DFT results

[r2SCAN+rVV10 shifted to the HSE06 gap] hexagonal ZrSeS [P63mc]: n_o(589 nm) = 4.56, refractive index along the c axis at 589 nm = 3.04
[HSE06 hybrid DFT] monoclinic AgV2(PO4)(P2O7) [C2/c]: largest absolute integrated magnetization in any V atomic sphere = 1.51 μ_B